DFT results

At the r²SCAN level, LaVN2 in P3121 shows a density of states within about 0.4 eV of the Fermi energy of 0.574 states/eV per atom.
According to DFT-LDA, a MnCu$_{2}$Al Heusler alloy(110) slab in No. 225 (slab thickness = 4.1 Å) (remark: doubtful) has a spin polarisation near the Fermi level of -6.09 %.
According to r2SCAN+D3(BJ)-ATM, neutral antisite Te on the Sc sublattice in Sc$_{2}$SbTe in No. 166 (supercell size: 28 atoms) has a density of states within about 0.4 eV of the Fermi energy of 0.430 states/eV per atom.
At the GGA-PBEsol level, B-site Ga in Ba$_{4}$B$_{2}$N$_{4}$O in No. 64 (1/8 substitution) shows a theoretical max. energy gap near E$_{F}$ of 2.608 eV and a theoretical HOMO-LUMO energy gap ΔE$_{HL}$ of 2.608 eV.
According to HSE, the (100) surface of Ta5Co in C2/m (4.8 Å film) (remark: doubtful) has a WF of 3.77 eV.
According to HSE, neutral antisite Pb on the Sn sublattice in Pb$_{3}$Sn$_{2}$SSe$_{4}$ in No. 139 (supercell size: 30 atoms) (remark: doubtful: the cells may differ in a second way, such as a distortion that only some of them made, so their differences needn't come from the stated change) has a theoretical max. energy gap near E$_{F}$ of 0.314 eV and a theoretical HOMO-LUMO energy gap ΔE$_{HL}$ of 0.314 eV.
According to r2SCAN+D3(BJ), the neutral H interstitial in Lu$_{2}$Te$_{3}$ (lutetium(III) telluride) in No. 70 (40-atom host supercell, Te-rich regime) (remark: doubtful: it includes the strain energy of another functional's geometry) has a formation energy E$_{f}$ of 1.56 eV.
According to HSE, Pb-site Si in alpha-lead dioxide in No. 60 (1/8 substitution) (remark: doubtful: it includes the strain energy of another functional's geometry) has a ΔE$_{sub}$ of -4.33 eV.
According to GGA-PBEsol, a matlockite-type BaFI(100) slab (slab thickness = 4.6 Å) has an ionisation energy of 6.42 eV.
At the GGA-PBEsol level, Nb$_{2}$Au in No. 129 shows a density of states within about 0.2 eV of the Fermi energy of 0.835 states/eV per atom.
According to MS-PBEl, the (001) surface of Ca2MgO3 in Immm (9.8 Å film) has an ionisation energy of 3.21 eV.
At the PET-OMat-S (machine-learned potential) level, Mg$_{3}$VRh$_{4}$ in No. 123 shows an elastic stiffness c44 of 69.89 GPa, a Poisson's ratio (Voigt–Reuss–Hill average) of 0.304, a polycrystalline longitudinal sound velocity of 5.183 km s⁻¹, a polycrystalline transverse sound velocity of 2.748 km s⁻¹ and a Θ$_{D}$ (elastic) of 372.0 K.
At the PET-MAD-S 1.6 (machine-learned potential) level, Cl substituting for I (site 2 of 3) in La6Ge3I5 in P-1 (1 in 10) shows a ΔE$_{sub}$ of -0.91 eV.
At the r²SCAN level, a rock salt thorium monocarbide(001) slab (slab thickness = 5.3 Å) shows a WF of 2.59 eV.
At the GAM level, a Ca$_{3}$PdIn$_{3}$Ge$_{2}$(10$\bar{1}$0) slab in No. 189 (slab thickness = 18.9 Å) (remark: doubtful) shows a density of states within about 0.2 eV of the Fermi energy of 0.470 states/eV per atom.
At the GGA-PBEsol level, Zr3Mn2Au in P4/mmm shows a bulk modulus B$_{0}$ of 156 GPa.
According to GGA-PBEsol, Fe3Co2Ni3B4 in Cm has a formation energy from the elements of -0.32 eV/atom.
According to GGA-PBEsol, neutral antisite Y on the Zn sublattice in YSc$_{2}$Zn in No. 123 (supercell size: 32 atoms) has a density of states within about 0.4 eV of the Fermi energy of 1.304 states/eV per atom.
According to PET-OMAD-S (machine-learned potential), Ag$_{5}$Te$_{2}$S in No. 15 has a Hill shear modulus of 8.60 GPa, a Young's modulus (Voigt–Reuss–Hill average) of 23.84 GPa, a highest phonon frequency at q = 0 for the cell used in the calculation of 320.6 1/cm, a Poisson's ratio (Voigt–Reuss–Hill average) of 0.387, a polycrystalline longitudinal sound velocity of 2.561 km s⁻¹ and a polycrystalline transverse sound velocity of 1.099 km s⁻¹.
According to r2SCAN+rVV10, Al-site Ga in Cs$_{2}$AlF$_{5}$ (cesium pentafluoroaluminate) in No. 123 (1/4 substitution) has a theoretical max. energy gap near E$_{F}$ of 6.415 eV and a theoretical HOMO-LUMO energy gap ΔE$_{HL}$ of 6.415 eV.
According to MS-B86bl, a CaRuCoSi$_{2}$(100) slab in No. 119 (slab thickness = 12.0 Å) (remark: doubtful: it includes the strain energy of another functional's geometry) has a specific surface energy of 1.93 J/m2.
According to optB86b-vdW, Sb-site Pb in PdNiSb in No. 216 (1/8 substitution) has a density of states within about 0.4 eV of the Fermi energy of 0.695 states/eV per atom.
According to HSE, a TaNbWSi$_{6}$(010) slab in No. 42 (slab thickness = 8.0 Å) (remark: doubtful) has a density of states within about 0.2 eV of the Fermi energy of 0.361 states/eV per atom.
At the TM level, the (100) surface of RuAl3 in P42/mnm (9.7 Å film) shows a WF of 4.10 eV.